[PET-OMat-S (machine-learned potential)] MnP-type platinum silicide, zinc incorporated on the platinum sublattice (ZnPt), 1-in-16 replacement: substitution energy E_sub = 2.09 eV
[PBEsol+D3(BJ)] Sn2GeSiO8 (Pmmm), Bi substituting for Sn (site 2 of 2), 1 in 8 (remark: doubtful: it includes the strain energy of another functional's geometry): substitution energy E_sub = 3.33 eV
[LDA] YSc4InN6 (Cm), tin incorporated on the scandium sublattice (SnSc) (site 3 of 4), 1-in-8 replacement (remark: doubtful: it includes the strain energy of another functional's geometry): substitution energy E_sub = 5.13 eV
[PET-OMat-S (machine-learned potential)] BaHfNi4Al6 (P6/mmm), platinum incorporated on the nickel sublattice (PtNi) (site 1 of 2), 1-in-12 replacement: substitution energy E_sub = -1.02 eV